DFT results

r²SCAN+rVV10//rev-vdW-DF2 gives the surface reaction SiHBr<sub>3</sub>(a) → SiHBr<sub>2</sub>(a) + Br(a) on the Si termination of hexagonal MoSi<sub>2</sub>(10-11) (remark: not checked against measurements; the surface itself rearranges; a bond is so stretched that an adsorbate may be little more than its pieces) a surface reaction energy ΔE, each adsorbate in its own cell of -1.49 eV.